Simulation summary

## step Co(CH₃N(CH₂)CH₂CH₂N(CH₃)CH₃)* → Co* + CH₃N(CH₂)CH₂CH₂N(CH₃)CH₃* on the (110) face of CoSi₂, Co/Si-terminated
rev-vdW-DF2 results
remark: an earlier saddle may be higher
Co-C distance in the transition state (breaking bond): 2.43 Å
magnitude of the transition state's imaginary frequency (rigid slab): 86 cm-1
net Bader charge on the adsorbate in the transition state: -0.23 e
zero-point correction to the forward barrier: -0.04 eV